Computed values

At the rev-vdW-DF2 level, the N-transfer step from adsorbed HCN to the Pt(111) surface, HCN* → CH* + N* shows a C-N distance in the transition state (breaking bond) of 1.80 Å, a magnitude of the transition state's imaginary frequency (rigid slab) of 389 cm-1, a net Bader charge on the adsorbate in the transition state of -0.61 e and a zero-point correction to the forward barrier of -0.06 eV.
At the rev-vdW-DF2 level, CNH2* → NH2* + C* on Al-terminated NiAl(100) shows a C-N distance in the transition state (breaking bond) of 2.01 Å, a magnitude of the transition state's imaginary frequency (rigid slab) of 372 cm-1, a net Bader charge on the adsorbate in the transition state of -2.50 e and a zero-point correction to the forward barrier of -0.08 eV.